Computed values

[SevenNet-l3i5 (machine-learned potential)] PbHfO3 (I4/m): energy relative to the P4mm structure = 44.54 meV/atom
[DFT (r2SCAN)] cubic SrTiO3 (remark: doubtful: it includes the strain energy of another functional's geometry): energy relative to the P4mm structure = -0.140 meV/atom
[r2SCAN+D3(BJ)] ilmenite-type MgGeO3: energy relative to the P4mm structure = -320.6 meV/atom